{"formula": "reaction Mo(PhEt)2* → Mo(PhEt)* + PhEt* on Mo(321) precovered with 5.4 CO per nm²", "case": "1.67 nm² cell, PhEt: ethylbenzene", "xc": "harmonic transition-state theory on rev-vdW-DF2", "remark": "this method missed its lab check on clean surfaces' barriers; may be too fast, as any rise to the separated fragments isn't counted", "common logarithm of the reaction probability per surface collision from the gas phase at 300 °C, layer blocking not included": 0.0}
{"formula": "a-InGaZnO (In:Ga:Zn = 1:3:6)", "case": "Zn atom (bonded to 4 O; 1.91 Å from the defect) at an O vacancy with one H 3.6 Å away (charge -1; as H on metal; the missing O was bonded to 4 Zn; the metals nearest to the vacant site are Zn at 1.6 Å, In at 1.6 Å, Zn at 1.9 Å, Zn at 3.3 Å and Zn at 3.5 Å)", "xc": "HSE06 on r2SCAN geometries", "remark": "such values missed their lab check; a learned potential made the glass; metals trap two of the electrons, and in HSE06 such forms are almost never as stable as charge +1; the sign means little, as η is near 1", "⁶⁷Zn quadrupolar coupling constant C_Q [MHz]": -21.2}
{"formula": "gas-phase silylation Cu(iPr-amd) + Si2Cl6 → Cu(SiCl3) + SiCl3N(C(CH3)(NCH(CH3)2))(CH(CH3)2)", "case": "iPr-amd: N,N'-diisopropylacetamidinate", "xc": "transition-state theory with Eckart tunneling on r2SCAN-D4//ωB97X-D3(BJ)", "remark": "not checked against measurements; in ωB97M-V at 300 °C it's limited by collisions, so only an upper bound; overstated, as the saddle lies below the reactants; the pair may be trapped as a complex", "decadic logarithm of the reaction rate constant in cm³ per molecule per second at 100 °C in the high-pressure limit": -9.7, "decadic logarithm of the reaction rate constant in cm³ per molecule per second at 200 °C in the high-pressure limit": -9.6, "decadic logarithm of the reaction rate constant in cm³ per molecule per second at 300 °C in the high-pressure limit": -9.6, "decadic logarithm of the reaction rate constant in cm³ per molecule per second at 400 °C in the high-pressure limit": -9.6}
{"formula": "gas-phase ligand exchange Ir(acac)(cod) + SiH(CH3)3 → IrH(cod) + Si(CH3)3(OC(CH3)(CHC(CH3)(O)))", "case": "acac: acetylacetonate, cod: 1,5-cyclooctadiene", "xc": "transition-state theory with Eckart tunneling on PBE0-D3(BJ)//ωB97X-D3(BJ)", "remark": "not checked against measurements; one step's saddle wasn't found in DFT", "decadic logarithm of the reaction rate constant in cm³ per molecule per second at 100 °C in the high-pressure limit": -30.2, "decadic logarithm of the reaction rate constant in cm³ per molecule per second at 200 °C in the high-pressure limit": -27.2, "decadic logarithm of the reaction rate constant in cm³ per molecule per second at 300 °C in the high-pressure limit": -25.2, "decadic logarithm of the reaction rate constant in cm³ per molecule per second at 400 °C in the high-pressure limit": -23.8}